Computed values

## Zr<sub>2</sub>BAs [Cmcm]
r²SCAN results
energy of formation: -0.89 eV per atom

## YMnGe<sub>2</sub> [Cmcm]
PBEsol results
remark: not the ground state
density of states within about 0.2 eV of the Fermi level: 0.623 states/eV per atom
spin polarisation near the Fermi level: -28.07 %
shear modulus (Hill average): 27.87 GPa
Young's modulus (Hill average): 76.39 GPa
largest spin moment on one atom: 2.033 μB
Poisson's ratio (Hill average): 0.370